Simulation summary

Crystal & Case & Theory & Remark & Result \\
\hline
A-La$_2$O$_3$ & Zr$_{\mathrm{La}}$-F$_{\mathrm{O}}$ associate, charge +1, spin 1/2, on the O site with 6 La at a mean 2.73 Å, about C1 symmetry, nucleus: La with 7 O at 2.31 to 2.80 Å, 3.73 Å from the atom with the most spin & HSE06 & hardly checked against measurements for such a metal; the isotropic part lacks core polarization & smallest-magnitude principal value of the ¹³⁹La hyperfine tensor 47.7 MHz; lanthanum-139 principal hyperfine constant A$_2$ (second largest in magnitude) 50.0 MHz; lanthanum-139 principal hyperfine constant A$_{zz}$ (largest in magnitude) 51.2 MHz \\
the aqueous cleavage of the Si-O bond of Si(NH2)3-OSiH3 (a cluster model of silicon oxynitride) by HF with H3PO4 & 3 further explicit waters, etchant at 1 mol/L, its parts already together, associative path & ωB97M-V/SMD//B3LYP-D4 & this method missed its lab check; probably overstates the barrier, as another protonated group would leave first; a deeper minimum may come first, from which it would be higher & largest free energy barrier at 25 °C measured from the reactants or any preceding minimum 97.3 kJ mol⁻¹; lg(k/s⁻¹) per bond from Eyring theory at 25 °C and c(preassociated etchant) = 1 mol/L -4.3 \\
dried amorphous SiO$_2$ substrate with exposed, strained silicon sites and 1.4 × 10¹⁴ free OH groups per cm² & C atom (bonded to 3 H and C; 1.1 Å above the adsorbate-free surface's top heavy atom; one of 2 alike) of intact adsorbed SiH2(NEt2)2, adsorbed at a surface density of 0.69 × 10¹⁴ per cm² & r2SCAN ΔSCF on r2SCAN+rVV10 geometries & not checked against measurements; one small patch, and a learned potential made the glass; the surface is metastable, as it has a lower form; at best metastable, as a reacted form is lower & C 1s chemical shift with respect to C bonded to 3 H and C in BDEAS vapor 0.49 eV; initial-state part of the C 1s shift (relative to C bonded to 3 H and C in gaseous SiH2(NEt2)2) 1.07 eV; final-state (screening) part of the C 1s shift (relative to C bonded to 3 H and C in gaseous SiH2(NEt2)2) -0.58 eV \\
the reaction Rh(C2H4)2(Cp)* + H* → Rh(C2H4)2* + CpH* on Rh(211) precovered with 11.2 H per nm² & 1.78 nm² cell & harmonic transition-state theory on rev-vdW-DF2 & this method missed its lab check on clean surfaces' barriers; an adsorbate's ring lies on the surface, and has nearly left its metal; an adsorbed state may be short-lived; only an estimate, as no saddle converged; may be too fast, as any rise to the separated fragments isn't counted & base-10 logarithm of the per-site forward rate constant in s⁻¹ at 200 °C and unit coverages 6.6; base-10 logarithm of the per-site forward rate constant in s⁻¹ at 300 °C and unit coverages 7.9; base-10 logarithm of the per-site forward rate constant in s⁻¹ at 400 °C and unit coverages 8.8 \\